First-principles data

According to r2SCAN, CuAl2-type Fe2B (at p = 16 GPa) has a change in volume of -5.787 %. According to r2SCAN+D3(BJ), rhombohedral WS2 (at p = 1.5 GPa) has a change in volume of -2.876 %.